r2SCAN run on MoZn7 (Fm-3m) (remark: without LO-TO splitting) finished: highest zone-center phonon frequency = 244 cm-1